| formula | space group | system | functional | result |
|---|---|---|---|---|
| Mg5AgZn2 | Fmmm | neutral Ag vacancy, 32-atom cell, from the pure elements | MACE-MPA-0 (machine-learned potential) | formation energy 1.0 eV |
| Y6In2NO | Fm-3m | neutral In monovacancy, 40-atom host supercell | PBEsol | density of states within about 0.4 eV of the Fermi level 0.596 states/eV per atom |
| ordered inverse spinel zinc orthotitanate | - | B at the Zn position (4-fold site), substitution level 1/8 | r2SCAN | lattice constant a 5.892 Å; lattice constant c 8.303 Å; mean distance from the doped site to its 4 nearest neighbours 1.536 Å; change in volume per atom -4.446 % |
| Sn2InSbSe5 | Cmc21 | - | r²SCAN+rVV10 | mean electron effective mass 0.27 electron masses |